MnFe3N4 (space group I-42m, No. 121), Co dopant on a Mn site, 1 in every 4 substituted; PBEsol; density of states within about 0.4 eV of the Fermi energy: 0.750 states/eV per atom
Fe4Pt5Ni (space group P4/mmm), Mn substituting for Pt (site 3 of 3), 20% Mn; r²SCAN; density of states within about 0.4 eV of the Fermi energy: 0.720 states/eV per atom; spin polarization ratio near the Fermi energy: -55.59 %; net μ_spin per cell: 18.35 μ_B; maximum site-projected spin moment: 3.608 μ_B
Y2PdIn8 (space group P4/mmm, No. 123); r²SCAN+SOC; density of states within about 0.4 eV of the Fermi energy: 0.343 states/eV per atom
RuRh2Pt (space group I-4m2, No. 119), neutral Pt antisite on the Ru site, calculated in a cell of 32 atoms; HSE06; density of states within about 0.4 eV of the Fermi energy: 0.907 states/eV per atom
HfNbTi2O8 (space group C222, No. 21), neutral O vacancy (next to 1 Hf, 1 Nb and 1 Ti), calculated in a cell of 36 atoms; PBEsol; density of states within about 0.4 eV of the Fermi energy: 0.531 states/eV per atom; spin polarization ratio near the Fermi energy: 13.99 %; net μ_spin per cell: 1.135 μ_B; maximum site-projected spin moment: 0.138 μ_B
L12 CrPt3, Ru dopant on a Cr site, 1 in every 8 substituted; PBEsol (remark: doubtful); density of states within about 0.4 eV of the Fermi energy: 1.175 states/eV per atom; spin polarization ratio near the Fermi energy: 41.53 %; net μ_spin per cell: 16.71 μ_B; maximum site-projected spin moment: 2.717 μ_B
Cr4Ga (space group I4/m, No. 87), vanadium dopant on a Cr site, 8.33% V doping; r²SCAN+rVV10 (remark: doubtful: the average over energy may be far from the value at the Fermi level itself, and can even change the other way); density of states within about 0.4 eV of the Fermi energy: 0.661 states/eV per atom
Sr2Au3Ga6 (space group P31m, No. 157), neutral Au vacancy, calculated in a cell of 33 atoms; PBEsol; density of states within about 0.4 eV of the Fermi energy: 0.418 states/eV per atom
Zr3RuRh2 (space group P4/mmm, No. 123), Pd dopant on a Ru site, 1 in every 4 substituted; r²SCAN; density of states within about 0.4 eV of the Fermi energy: 0.806 states/eV per atom
CaPtPb2O6 (space group Cmmm, No. 65), neutral H interstitial, calculated in a cell of 30 atoms; r²SCAN; density of states within about 0.4 eV of the Fermi energy: 0.090 states/eV per atom
B1 TiC; WC; density of states within about 0.4 eV of the Fermi energy: 0.164 states/eV per atom
RhPtNi2Ge2 (space group P4mm, No. 99); TM; density of states within about 0.4 eV of the Fermi energy: 0.498 states/eV per atom
TiWMoAl9 (space group Fmm2); r²SCAN+SOC; density of states within about 0.4 eV of the Fermi energy: 0.328 states/eV per atom
Pb2AsI (space group R3m, No. 160); PBEsol; density of states within about 0.4 eV of the Fermi energy: 0.113 states/eV per atom
CuAl2-type Ta2Ni, Ge dopant on a Ni site, 25% Ge doping; PBEsol; density of states within about 0.4 eV of the Fermi energy: 0.810 states/eV per atom
SnZr2MoS8 (space group C2/m, No. 12), neutral Zr vacancy, calculated in a cell of 24 atoms; r²SCAN; density of states within about 0.4 eV of the Fermi energy: 0.274 states/eV per atom